Simulation summary

compound  space group  theory  polycrystalline P-wave velocity [km/s]  polycrystalline transverse sound velocity [km/s]  Debye temperature (elastic) [K]
Mn2IrB2  Cmmm  DFT (PBEsol)  6.533  3.720  584.4
SrPd₃PtAg  R3m  DFT (PBEsol)  4.190  2.069  264.2
Zr3ScAg4Ga4  C2/m  DFT (PBEsol)  4.823  2.626  334.1
YAuAgAl  F-43m  PET-OMat-S (machine-learned potential)  3.502  1.198  150.1